Crystal & Case & Theory & Remark & Result \\
\hline
Si–Ge bond cleavage in SiH$_2$(GeH$_3$)-GeH$_3$ (a cluster model of SiGe) by HF$_2$⁻ in aqueous solution & 6 additional explicit water molecules, 1 M etchant, associative mechanism & r²SCAN-D4/SMD//B3LYP-D4 & this method missed its lab check; in ωB97M-V/SMD it lies below a neighboring minimum, so is no barrier from that side & ΔG‡ of TS4 (H transfer) measured from the separated reactants at 25 °C 64.8 kJ/mol \\
the aqueous cleavage of the Ta-O bond of TaO(OH)2-OTaO(OH)2 (a cluster model of Ta2O5) by HF2⁻ & 4 further explicit waters, etchant at 1 mol/L, a path on which the metal first binds the new group & ωB97M-V/C-PCM//B3LYP-D4 & this method missed its lab check; includes the metal's uptake of water; the metal may hold too few waters; forms with a further bridge, which can be much lower, were left out & ΔG(TS4) vs. separated reactants (Ta–O cleavage, 25 °C) -148.2 kJ/mol; relative Gibbs energy of the post-reaction complex (25 °C, separated reactants as zero) -197.8 kJ/mol \\
Zr silicate Zr-O scission by HF with H$_3$O⁺ (aqueous, cluster model ZrF$_3$-OSi(OH)$_3$) & pathway with the new ligand coordinating to the metal first, 3 additional explicit waters, preformed etchant complex at 1 mol/L & ωB97M-V/C-PCM//B3LYP-D4 & this method missed its lab check; includes the metal's uptake of water; the metal may hold too few waters; forms with a further bridge, which can be much lower, were left out & ΔG(TS4) vs. separated reactants (Zr–O cleavage, 25 °C) -86.8 kJ/mol; relative Gibbs energy of the post-reaction complex (25 °C, separated reactants as zero) -88.0 kJ/mol \\
HO$_2$⁻ oxidation of the Si–H bond in SiH$_2$(NH$_2$)-H in water (cluster model of H-rich nitride or polysilazane) & stepwise oxidative pathway, 1 M etchant, 3 added explicit waters & ωB97M-V/SMD//B3LYP-D4 & this method missed its lab check; probably too high, as this functional overestimates saddles with a long O-O bond & Gibbs energy of the fourth transition state relative to the separated reactants (H-O forms, Si-H breaks and O-O breaks, 25 °C) 52.1 kJ/mol \\
Si–O bond cleavage in SiF$_3$-OSi(OH)$_3$ (a cluster model of SiO$_2$) by OH⁻ in aqueous solution & 4 additional explicit water molecules, 1 M etchant, associative mechanism & ωB97M-V/SMD//B3LYP-D4 & this method missed its lab check & free energy of the fourth TS referenced to the isolated reactants, Si-O breaking, 2 H transferred, T = 25 °C -25.0 kJ/mol; relative Gibbs energy of the post-reaction complex (25 °C, separated reactants as zero) -79.7 kJ/mol \\
the aqueous cleavage of the Si-N bond of Si(NHSiH3)2(NH2)-NHSiH3 (a cluster model of silicon nitride) by F⁻ with NH4⁺ & 3 further explicit waters, etchant at 1 mol/L, its parts already together, associative path & LC-ωPBE-D3(BJ)/SMD//B3LYP-D4 & this method missed its lab check & ΔG(TS4) vs. separated reactants (Si–N cleavage, 25 °C) 37.5 kJ/mol; relative Gibbs energy of the post-reaction complex (25 °C, separated reactants as zero) -28.2 kJ/mol \\
aqueous-phase scission of the titanium–oxygen bond in Ti(OH)$_3$-OTi(OH)$_3$ (a molecular model for TiO$_2$) by H$_3$PO$_4$ & 1 extra explicit water, etchant concentration 1 mol dm⁻³, route on which the metal binds the new group first & ωB97M-V/SMD//B3LYP-D4 & this method missed its lab check; in ωB97M-V/SMD it lies below a neighboring minimum, so is no barrier from that side; includes the metal's uptake of water; the metal may hold too few waters; forms with a further bridge, which can be much lower, were left out & ΔG(TS4) vs. separated reactants (Ti–O cleavage, 25 °C) 3.3 kJ/mol \\
Si–N bond cleavage by F⁻ in the silicon nitride cluster model SiF$_3$-N(SiH$_3$)$_2$ in aqueous solution & 1 additional explicit water molecule(s), etchant 1 mol/L, associative pathway & r²SCAN-D4/SMD//B3LYP-D4 & this method missed its lab check; with so few waters the separated reactants lie too high, so the etchant seems too reactive & ΔG(TS4) vs. separated reactants (Si–N cleavage, 25 °C) -69.7 kJ/mol; relative Gibbs energy of the post-reaction complex (25 °C, separated reactants as zero) -97.2 kJ/mol \\
aqueous reaction of HF$_2$⁻ and NH$_4$⁺ with Si(NHSiH$_3$)(NH$_2$)$_2$-NHSiH$_3$ (a model cluster for Si3N4) that breaks the Si–N bond & associative route in 1 M pre-associated etchant with 3 extra explicit solvent waters & ωB97M-V/SMD//B3LYP-D4 & this method missed its lab check; in ωB97M-V/SMD it lies below a neighboring minimum, so is no barrier from that side & ΔG‡ of TS4 (H transfer) measured from the separated reactants at 25 °C -21.5 kJ/mol \\
aqueous-phase Si–O bond scission via O-attack of NH$_2$OH on the SiO$_2$ model cluster SiF$_3$-OSiH$_3$ & 3 additional explicit water molecules, 1 M etchant, associative mechanism & LC-ωPBE-D3(BJ)/SMD//B3LYP-D4 & this method missed its lab check; in ωB97M-V/SMD it lies below a neighboring minimum, so is no barrier from that side & free energy of TS4 (2 hydrogen transfers) relative to the isolated reactants at 25 °C 11.0 kJ/mol; G$_{rel}$ (TS5, H transfer, 25 °C, zero at separated reactants) 9.1 kJ/mol \\